First-principles data

Sn5As2Te8 [P-3m1] by r2SCAN+rVV10 → formation energy per atom -0.17 eV atom⁻¹